Simulation summary

germanium (Ge) in Fd-3m, interstitial Pt at the coherent twin boundary on (111), 0 charge state, referenced to its preferred site in the bulk by HSE06 on r²SCAN geometries (VASP) (remark: not checked against measurements) → E_site at d = 1.6 Å from the fault center (next to 6 Ge) -0.143 eV
carborundum (SiC) in P63mc, Se on Si's site at the single Shockley stacking fault (3,1) on (0001), polytype 4H, Zhdanov sequence running towards the Si face, q = 0, referenced to its cubic (k) site in the bulk by PBEsol on rescaled r²SCAN geometries (VASP) (remark: not checked against measurements; a lower structure may be missing) → site energy at 0.9 Å from the fault center toward the anion face (cubic stacking) 0.213 eV, E_site at d = 1.6 Å from the fault center (cation-face side, hexagonal layer) 0.196 eV, E_site at d = 4.1 Å from the fault center (cation-face side, hexagonal layer) -0.068 eV
gallium monoarsenide (GaAs) in F-43m, Se on As's site at the antiphase boundary on (110), after in-plane rigid-body translation from the ideal structure, charge state +1, relative to the same site in the bulk by r²SCAN (VASP) (remark: not checked against measurements) → E_seg (1.1 Å from the fault midplane, coordinated by 1 As + 3 Ga) 0.387 eV, E_site at d = 3.0 Å from the fault center (next to 4 Ga) -0.042 eV, E_site at d = 5.0 Å from the fault center (next to 4 Ga) 0.006 eV, E_site at d = 7.0 Å from the fault center (next to 4 Ga) -0.011 eV
Si in Fd-3m, interstitial Ag at the coherent twin boundary on (111), charge +1, relative to its lowest site in the bulk by HSE06 on r²SCAN geometries (VASP) (remark: not checked against measurements) → E_site at d = 0.0 Å from the fault center (next to 6 Si) -0.241 eV
aluminium (Al) in Fm-3m, interstitial N at the intrinsic stacking fault on (111), relative to the most stable bulk site by RPBE on rescaled r²SCAN geometries (VASP) (remark: not checked against measurements) → E_site at d = 0.8 Å from the fault center (next to 4 Al) -0.032 eV
gallium monophosphide (GaP) in F-43m, In on Ga's site at the antiphase boundary on (110), after in-plane rigid-body translation from the ideal structure, charge state 0, relative to the same site in the bulk by r²SCAN (VASP) (remark: not checked against measurements; the reference site may not be converged) → E_seg (0.9 Å from the fault midplane, coordinated by 3 P + 1 Ga) 0.031 eV, E_site at d = 2.9 Å from the fault center (next to 4 P) -0.085 eV, E_site at d = 4.9 Å from the fault center (next to 4 P) 0.021 eV, E_site at d = 6.8 Å from the fault center (next to 4 P) -0.055 eV
Ru in P63/mmc, solute Al on the (0001) surface, unreconstructed, with the B step (close-packed, with a triangular microfacet), on the vicinal (01-19) surface with terraces 10.5 Å wide on average, between A and B steps in turn, one Al per 8.1 Å of step, relative to Al in place of a top-layer Ru atom in the terrace's middle by RPBE on rescaled PBEsol geometries (remark: not checked against measurements) → substitutional site energy at a step-edge Ru position -0.03 eV, site energy of the solute embedded in the lower terrace in place of a top-layer ruthenium atom at the step foot 0.57 eV, energy of the adatom site at the step, with the extra Ru atom at its bulk chemical potential 0.47 eV, site energy as a terrace adatom (extra Ru atom referenced to the bulk) 1.21 eV